DFT results

Formula  Space group  System  Method  Remark  net μ_spin per cell [Bohr magnetons]  Maximum site-projected spin moment [Bohr magnetons]
scheelite-type yttrium orthovanadate  I41/a, no. 88  Ni incorporated on the vanadium sublattice (Ni_V), dopant: Ni, 25%  DFT (r2SCAN)  doubtful: two programs disagree under PBEsol  5  2.135
SrV3O7  Pmmn, no. 59  Fe incorporated on the vanadium sublattice (Fe_V) (10-fold site), dopant: Fe, 16.7%  WC  doubtful: the moment doesn't fit the electron count, so bands are partly filled on this k-mesh  8.564  3.643
LiNbO3-type zinc metatitanate  -  Ca incorporated on the Ti sublattice (Ca_Ti), 1/8 substitution  DFT (PBEsol)  -  2  0.135
CrNiF6  R-3, no. 148  Cl incorporated on the F sublattice (Cl_F), 1/24 substitution  SCAN+rVV10  -  0.000  2.074